Calculated properties

[GGA-PBEsol] 180° domain wall on the (11-20) plane in wurtzite InN, armchair IDB, ε_11 = ε_22 = +2% (3 = polar axis) (remark: not checked against measurements; one structure has almost no gap): wall energy = 209.8 mJ/m², barrier for the whole wall to move one step = 158.6 mJ/m²
[transition-state theory on rev-vdW-DF2//r²SCAN+rVV10] amorphous Si3N4, surface groups: 4.3 NH2/nm² + 4.3 NH/nm², reaction [CHO2]* + Ru(EtCp)2 → EtCp* + [CHO2]Ru(EtCp) (Ru(EtCp)2 = bis(ethylcyclopentadienyl)ruthenium) at a full inhibitor layer of HCOOH (bound by HCOOH + NH2* → CHO2* + NH3; 4.3 per nm²), less one molecule per cell,, 1.16 nm² periodic slab, gas held at 10 Pa (remark: not checked against measurements; a higher saddle may lie on the way; crowded by its periodic images; from a constrained structure, not a true saddle; its edge-sharing tetrahedra may be unusually reactive; one patch of a glass that a learned potential made; the slab has a lower form; with estimated vibrations): log10 of the net rate per site in s⁻¹, ignoring competing reactions (150 °C) = -39.9, log10 of the net rate per site in s⁻¹, ignoring competing reactions (250 °C) = -32.6, log10 of the net rate per site in s⁻¹, ignoring competing reactions (350 °C) = -27.6
[HSE] 2H-WS2 (P63/mmc), interstitial Al (remark: a lower state may be missing; this method missed its lab check on levels): zero phonon line (electron capture at charge +2) = 1.23 eV, relaxation energy (electron capture at charge +2) = 0.03 eV, emission peak if radiative (electron capture at charge +2) = 1.20 eV, emission width at 300 K (electron capture at charge +2) = 0.09 eV
[r²SCAN] amorphous InGaZnO_x (In/Ga/Zn molar ratio 5/1/6), O atom (neighbours Ga at 1.89 Å (which has 5 O), Zn at 1.94 Å (4 O), Zn at 2.07 Å (5 O), In at 2.21 Å (5 O); 3.53 Å from the defect) at interstitial H (charge -1; as H on metal; nearest metals In at 1.9 Å, In at 1.9 Å, In at 2.8 Å, Zn at 3.0 Å and Zn at 3.2 Å) (remark: not checked against measurements; a learned potential made the glass; usually not the lowest form at this charge; without the cell's charged background, about 0.2 eV higher per unit of positive charge; with the core hole its sign may differ): initial-state O 1s binding-energy shift (relative to its element's mean in the defect-free film) = 0.06 eV, initial-state O 1s binding-energy shift (relative to the same atom without the defect) = -0.48 eV
[PBE0-D3(BJ)] the gas-phase reaction SiMeCl3 → SiCl3 + Me: Si-C distance to the leaving ligand in the reactant = 1.840 Å, total Wiberg-Mayer bond order to the leaving ligand = 0.88, relaxed force constant of the bond that breaks = 314 N/m, Bader charge on the leaving ligand in the reactant = -0.64 e, electronic dissociation energy to unrelaxed fragments = 426 kJ/mol
[RPBE//r²SCAN+rVV10] bare molybdenum(110), reaction aniline → C6H6N* + H* (by C-H scission), supercell area of 1.12 nm² (remark: r2SCAN+rVV10 missed its lab check on barriers): activation barrier (from the adsorbed state) = 0.92 eV, transition-state energy (relative to the separated reactants) = -0.36 eV
[harmonic transition-state theory on rev-vdW-DF2] breakdown of CH2C(CH)O already adsorbed on iridium (111) into CH2CO* and CH* (remark: this method missed its lab check on barriers): log10 of the forward rate constant in s⁻¹ (200 °C) = 8.9, log10 of the forward rate constant in s⁻¹ (300 °C) = 9.6, log10 of the forward rate constant in s⁻¹ (400 °C) = 10.1, log10 of the backward rate constant in s⁻¹ (300 °C, per site at unit coverages) = 3.1
[r²SCAN+rVV10] Dy-doped antipolar orthorhombic Pbca ZrO2 with 18.8% Dy on the cation sites and 4.69% charge-compensating O vacancies on the O sites, fully relaxed, single Zr26Dy6O61 SQS (remark: the antipolar phase is strongly distorted; a more distorted form of the stress-free antipolar phase is lower): volume per cation site = 34.64 Å³
[HSE] C (Fd-3m), complex of a Ge substitutional and an O substitutional, most favourable atomic arrangement for each defect charge: transition level above valence band (+1/0) = 2.05 eV, pressure coefficient of the transition level's height above the valence band (+1/0) = -3 meV/GPa, pressure coefficient of the transition level's depth below the conduction band (+1/0) = 8 meV/GPa
[PBEsol + dilute-defect thermodynamics with r²SCAN vibrations] NiAl (Pm-3m), Ni-on-Al antisite defect (remark: not checked against measurements): log10 of the equilibrium concentration per lattice site at 400 °C (stoichiometric crystal) = -5.6, log10 of the equilibrium concentration per lattice site at 400 °C (0.2 at.% excess Al) = -11.5, log10 of the equilibrium concentration per lattice site at 400 °C (0.2 at.% excess Ni) = -2.7
[LAK] interstitial H atom in a stack of amorphous SiO2 between two Ru(0001) electrodes, with 1.1 excess O atoms per nm², 1.1 Å from the terminating plane of the electrode at interface 1, density per area 10.5×10¹³ cm⁻² (remark: one site in one model; only its sign was checked against measurements): shift of the electron barrier (positive if the effective work function rises) = 0.02 eV
[r²SCAN+rVV10] C2H6 on am-SiO2 with a surface Si-CH3 concentration of 4.1×10¹⁴ cm⁻², molecular adsorbate, areal density 0.69 nm⁻² (remark: one small patch, and a learned potential made the glass): net Bader charge on the adsorbate = 0.00 e, vacuum level shift on adsorption = 0.03 eV
[optB88-vdW//rev-vdW-DF2] adsorbed CH on the Si/Ti-terminated (0001) surface of Ti5Si3, A = 1.44 nm² (remark: not checked against measurements; the surface itself rearranges; its magnetic state may differ from rev-vdW-DF2's): mean formation energy per adsorbate (9.0 per nm², against CH4(g) and H2(g)) = 1.14 eV
[r²SCAN + Boltzmann transport with a constant mean free path] TiNiAs (Pnma), r2SCAN cell and atomic positions, with c > a > b (remark: this method missed its lab check; a component's sign depends on the scattering that is assumed; the bands' parts of the mean Hall coefficient nearly cancel, so unequal scattering could change even its sign): ordinary weak-field Hall coefficient at 295 K (negative if electron-like) (field along a) = 2.13 ×10⁻¹⁰ m³/C, ordinary weak-field Hall coefficient at 295 K (negative if electron-like) (field along b) = 0.750 ×10⁻¹⁰ m³/C, ordinary weak-field Hall coefficient at 295 K (negative if electron-like) (field along c) = -0.053 ×10⁻¹⁰ m³/C, ordinary weak-field Hall coefficient at 295 K (negative if electron-like) (averaged over directions) = 0.942 ×10⁻¹⁰ m³/C
[ωB97X-D3(BJ)] gaseous Pd(OH)2, name: dihydroxopalladium: zero-point energy = 0.707 eV, lowest harmonic wavenumber = 107 cm-1, highest harmonic wavenumber = 3873 cm-1
[PBEsol + transition-state theory with r²SCAN vibrations] TiSi (Pnma), Ti on Si's site paired with one Si vacancy (remark: the same calculation in r2SCAN missed its lab check on diffusion in compounds; a lower path may exist): log10 of the defect's own diffusion coefficient in cm²/s at 300 °C (along a) = -27.0
[DD-PBE0] a-In-Zn-O (In:Zn = 1:1) containing an H_i defect, 162-atom model no. 1 (remark: a learned potential made the glass; not checked against measurements): transition level below conduction band (+1/-1, between each charge's most stable site, counting only the hydride at -1) = -0.77 eV, transition level below conduction band (+1/-1, between each charge's most stable site) = -0.10 eV
[r²SCAN] Ru2Al3 (I4/mmm), Ru-site Co: relaxation volume (245-site supercell) = -3.4 Å³, distance from the defect atom to the nearest Al atom = 2.48 Å, Bader charge of the Co defect atom = -1.76 e
[r²SCAN] low-density amorphous InGaZnO4 (5.24 g/cm³), In atom (bonded to 5 O; 3.95 Å from the defect) at an O vacancy holding one H (charge +1; as H on metal; the missing O was bonded to 2 Ga and 1 Zn; nearest metals Ga at 1.7 Å, Zn at 1.8 Å, Ga at 2.8 Å, Zn at 3.4 Å and Ga at 3.7 Å) (remark: not checked against measurements; a learned potential made the glass; the structure isn't a minimum in HSE06; includes a lasting rearrangement of the glass; without the cell's charged background, about 0.2 eV higher per unit of positive charge; with the core hole its sign may differ): initial-state In 1s binding-energy shift (relative to its element's mean in the defect-free film) = -0.14 eV, initial-state In 1s binding-energy shift (relative to the same atom without the defect) = -0.02 eV
[r²SCAN+rVV10] amorphous Al2O3 with 7.2 OH per nm², reaction tBuCOOH → O2CtBu* + H* (by O-H scission; tBuCOOH = pivalic acid), 1.11 nm² cell (remark: one patch of a glass that a learned potential made; the slab has a lower form): Bader charge of the reacting Al atom at the transition state = 2.60 e, Bader charge of the reacting H atom at the transition state = 0.63 e
[RPBE//rev-vdW-DF2] Al(CH3CH(CH2)CH3)I2 adsorbate on Al3Ti(110) with Al termination (remark: the same calculation in rev-vdW-DF2 missed its lab check on binding energies; an adsorbate has partly split; some starts fell apart, so it may be short-lived): harmonic free energy of adsorption at 10 Pa (200 °C) = 0.58 eV, harmonic free energy of adsorption at 10 Pa (300 °C) = 0.87 eV, harmonic free energy of adsorption at 10 Pa (400 °C) = 1.15 eV
[a collision-limit estimate on CCSD(T)//PBE0-D3(BJ)] the gas-phase reaction Rh(MeCp)(cod) → Rh(cod) + MeCp, cod: 1,5-cyclooctadiene (remark: not checked against measurements): log10 of an upper bound on the high-pressure rate constant in s⁻¹ (200 °C) = -24.5, log10 of an upper bound on the high-pressure rate constant in s⁻¹ (300 °C) = -16.6, log10 of an upper bound on the high-pressure rate constant in s⁻¹ (400 °C) = -11.0
[optB88-vdW//rev-vdW-DF2] CF2C(O)CC(O)O adsorbed on Cu(111) (remark: the same calculation in rev-vdW-DF2 missed its lab check): formation energy (against H2O(g), CH4(g), HF(g) and H2(g)) = 8.88 eV
[r²SCAN+rVV10] clean (0001) surface of ruthenium, band of the C-H stretch of CH3 bonded to N (the 4th highest in wavenumber of 5 such; 2 modes per cell) at the reacting site after the step Hf(NMe2)4 → Hf(NMe2)3* + NMe2*, simulation cell of 1.0 nm² (remark: the product may have lower forms): mean length of the stretching bonds = 1.109 Å, Cartesian force constant between the bond's two atoms (along the bond) = 25.3 eV/Å²
[rev-vdW-DF2] CHCC on the Al/Ir-terminated (110) surface of IrAl (remark: this method missed its lab check): formation energy (against CH4(g) and H2(g)) = 5.20 eV
[r²SCAN] 4H-SiC (P63mc), Sc on Si's site next to interstitial H, 4H polytype, charge 0, Cs symmetry: bond length H-C (at the defect) = 1.081 Å, net spin moment = 0 μB
[ωB97M-V//ωB97X-D3(BJ)] the gas-phase ligand exchange MoH2Cp2 + BCl3 → MoHCp2Cl + BHCl2: Eckart tunneling factor at the highest transition state (100 °C) = 1.1, Eckart tunneling factor at the highest transition state (200 °C) = 1, Eckart tunneling factor at the highest transition state (300 °C) = 1, Eckart tunneling factor at the highest transition state (400 °C) = 1
[r²SCAN+rVV10//rev-vdW-DF2] CHCHCHC/Co(0001) (remark: the same calculation in rev-vdW-DF2 missed its lab check): formation energy (against CH4(g) and H2(g)) = 5.07 eV
[RPBE] single Co adatom at a triangular-microfacet step edge (B step) on the (111) face of Al (remark: the adatom is metastable, as it's lower once it enters or rearranges the surface): energy at the step's foot relative to the terrace = -1.168 eV
[LAK + defect scattering theory] OsSi (Pm-3m), off-center Cl on Os's site (remark: not checked against measurements; spin-orbit coupling would change it): residual resistivity in the dilute limit = 28.1 μΩ cm per at.%
[r²SCAN-D4//ωB97X-D3(BJ)] the gas-phase ion-pair formation e⁻ + Co(CO)(NO)(PH3) → Co(CO)(NO)⁻ + PH3⁺ + e⁻ (remark: not checked against measurements): thermochemical threshold energy at 0 K = 9.58 eV
[LAK + Landauer transport] fcc Al(111) / one sheet of graphene / fcc Al(111) junction, listed from the bottom up, matched at 3:4:3 surface cells, strained by up to 0.2%, each crystal's close-packed rows turned from the last one's by 30° then 30°, the two leads twinned, taking the sheet's zigzag rows (remark: the same calculation in r2SCAN missed its lab check on sharp joins of pure metals; an idealized interface): specific resistance = 58.7 fΩ m², mean electron reflection probability = 98.8 %, Landauer conductance per area = 0.01682 ×10¹⁵ S/m²